{"formula": "rutile SnO2", "xc": "HSE06", "calculated band-gap energy [eV]": 2.27, "expt.": "band gap 3.5 eV (approximate)"}
{"formula": "Hf2CoNi2Si4", "sg": "Imm2", "case": "at 3 GPa", "xc": "PBE", "mean atomic volume [A^3/atom]": 15.2}
{"formula": "SnSi4Ge11", "sg": "Pm, No. 6", "xc": "r2SCAN", "shortest bond length from Si to its first coordination sphere [Å]": 2.324, "longest Si–neighbour distance in the first coordination sphere [Å]": 2.557}
{"formula": "scandium bismuth aluminum oxide (ScBiAl2O6)", "sg": "R3, No. 146", "xc": "MACE-MPA-0 (machine-learned potential)", "shear modulus (VRH average) [GPa]": 86.04, "Young's modulus E in the Hill approximation [GPa]": 216.3, "C11 [GPa]": 320.6, "C12 [GPa]": 135.1, "C13 [GPa]": 66.20, "C33 [GPa]": 211.4}